At the optB88-vdW//rev-vdW-DF2 level, SiH3SiH2 adsorbed on Ru(10-15) precovered with 5.9 Si per nm² (1.35 nm² cell) (remark: the same calculation in rev-vdW-DF2 missed its lab check on clean surfaces; an adsorbate has partly split) shows a formation energy w.r.t. SiH4(g) + H2(g) of -3.37 eV.
According to rev-vdW-DF2, N adsorbed on the Rh(111) surface with 1.9 preadsorbed EtCp ligands per nm² (1.57 nm² cell) (remark: this method missed its lab check on clean surfaces) has a formation energy w.r.t. NH3(g) + H2(g) of 0.40 eV.
At the optB88-vdW//rev-vdW-DF2 level, Ir(CH2CH) adsorbed on Ir(100) (remark: the same calculation in rev-vdW-DF2 missed its lab check) shows a formation energy with Ir(s), CH4(g) and H2(g) as reference states of 1.94 eV.